First-principles data

I4/m Ga2Te5(121) on C2/m Sb2AsS2(20-1) / r²SCAN+rVV10 / work of separation W$_{sep}$: 0.375 J/m^2 / shortest distance across the interface: 2.61 angstrom / potential step due to the interface dipole: 0.314 eV